First-principles data

| compound | case | theory | remark | energy referenced to the wurtzite polymorph [meV per formula unit] |
|---|---|---|---|---|
| AlN:Sc (8.33 cat%), layered hexagonal structure with the layers fixed flat | stress-free, one quasi-random Al44Sc4N48 cell | r²SCAN | not checked against measurements | 184.2 |
| layered hexagonal AlN co-doped with 16.7 cat% B and 16.7 cat% Y, held flat | stress-free, one quasi-random Al32B8Y8N48 cell | r²SCAN | not checked against measurements | 264.7 |
| rock salt GaN with Zn on 25% of the cation sites and Si on 25% of the cation sites | stress-free, one quasi-random Ga24Zn12Si12N48 cell | GGA-PBEsol | the same calculation in r2SCAN+rVV10 missed its lab check | 735.1 |
| AlN:Sc (27.1 cat%), layered hexagonal structure with the layers fixed flat | stress-free, one quasi-random Al35Sc13N48 cell | r²SCAN | not checked against measurements | 111.3 |
| Be-doped GaN in the planar-constrained layered hexagonal phase (18.8% cation substitution, compensating vacancies at 6.25% of N sites) | stress-free, one quasi-random Ga39Be9N45 cell | r2SCAN+rVV10 | not checked against measurements | 406.9 |
| nonpolar layered hexagonal GaN in which the layers are held flat and scandium substitutes for 16.7% of all cations while occupying only alternate basal layers | stress-free, Ga40Sc8N48 cell | DFT-LDA | not checked against measurements | 332.7 |
| rock salt GaN with Sc on 58.3% of the cation sites | stress-free, one quasi-random Sc28Ga20N48 cell | GGA-PBEsol | the same calculation in r2SCAN+rVV10 missed its lab check | 20.1 |
| rock salt Al0.75Sc0.25N with Mg on 2.08% of the cation sites and O on 2.08% of the anion sites | stress-free, one quasi-random Al35Sc12MgN47O cell | HSE06 on r2SCAN+rVV10 geometries | the same calculation in r2SCAN+rVV10 missed its lab check | 152.7 |
| zinc blende AlN with La on 16.7% of the cation sites | stress-free, one quasi-random Al40La8N48 cell | DFT-LDA | not checked against measurements | 55.1 |
| sphalerite-structure GaN:(Ca,Ti) with 12.5 at.% Ca and 12.5 at.% Ti relative to all cations | stress-free, one quasi-random Ga36Ca6Ti6N48 cell | GGA-PBEsol | not checked against measurements; sensitive to the k-mesh or electronic state | 15.8 |
| layered hexagonal ZnO co-doped with 16.7 cat% Na and 16.7 cat% Al, held flat | stress-free, one quasi-random Zn32Na8Al8O48 cell | r2SCAN+rVV10 | not checked against measurements | 64.0 |
| rock salt AlN with Mg on 4.17% of the cation sites and Sn on 4.17% of the cation sites | stress-free, one quasi-random Al44Mg2Sn2N48 cell | HSE06 on r2SCAN+rVV10 geometries | the same calculation in r2SCAN+rVV10 missed its lab check | 313.1 |
| Al$_{0.67}$Sc$_{0.33}$N in the NaCl (B1) structure containing 2.08% gadolinium on the metal sites | stress-free, one quasi-random Al31Sc16GdN48 cell | r2SCAN+rVV10 | this method missed its lab check | 124.7 |
| sphalerite-structure GaN:(Li,Zr) with 4.17 at.% Li and 8.33 at.% Zr relative to all cations | stress-free, one quasi-random Ga42Zr4Li2N48 cell | r²SCAN | not checked against measurements | 50.1 |
| zinc blende Al0.83Sc0.17N with La on 16.7% of the cation sites | stress-free, one quasi-random Al32Sc8La8N48 cell | r2SCAN+rVV10 | not checked against measurements | 68.8 |
| layered hexagonal (held flat) Al0.83Sc0.17N with Lu on 16.7% of the cation sites | stress-free, one quasi-random Al32Sc8Lu8N48 cell | DFT-LDA | not checked against measurements | 82.9 |
| sphalerite-structure Al$_{0.75}$Sc$_{0.25}$N:(Zn,Si) with 2.08 at.% Zn and 2.08 at.% Si relative to all cations | stress-free, one quasi-random Al34Sc12SiZnN48 cell | r2SCAN+rVV10 | not checked against measurements | 97.9 |
| B1-phase AlN with Ca occupying 12.5% and Si occupying 12.5% of cation sites | stress-free, one quasi-random Al36Ca6Si6N48 cell | GGA-PBEsol | the same calculation in r2SCAN+rVV10 missed its lab check | 303.8 |
| GaN:Lu (50 cat%), layered hexagonal structure with the layers fixed flat | stress-free, one quasi-random Ga24Lu24N48 cell | r2SCAN+rVV10 | not checked against measurements | 128.8 |
| cubic zinc-blende Al$_{0.67}$Sc$_{0.33}$N with Si substituted on 12.5% of the cation sites and 4.17% of the cation sites left vacant for charge compensation | stress-free, one quasi-random Al24Sc16Si6N48 cell | DFT-LDA | not checked against measurements | 101.4 |
| B-doped zinc-blende AlN (16.7% of cations replaced) | stress-free, one quasi-random Al40B8N48 cell | DFT-LDA | not checked against measurements | 67.1 |
| layered hexagonal GaN co-doped with 16.7 cat% Mg and 16.7 cat% Si, held flat | stress-free, one quasi-random Ga32Mg8Si8N48 cell | r2SCAN+rVV10 | not checked against measurements | 424.7 |
| GaN constrained to the flat-layered hexagonal structure with Sc (25% of total cations) progressively filling consecutive cation layers stacked along [0001] | stress-free, Ga36Sc12N48 cell | HSE06 on r2SCAN+rVV10 geometries | not checked against measurements | 319.2 |
| layered hexagonal (held flat) GaN with Mg on 25% of the cation sites and Ti on 25% of the cation sites | stress-free, one quasi-random Ga24Mg12Ti12N48 cell | GGA-PBEsol | not checked against measurements | 130.0 |